DFT results

At the SevenNet-0 (machine-learned potential) level, GaAl2AsSb2 (space group P3m1) shows a lowest zone-center optical phonon frequency (negative if imaginary) of 46.21 cm-1.

According to r2SCAN meta-GGA, In5CuSe8 (space group F-43m) has an E_f of -0.64 eV/atom.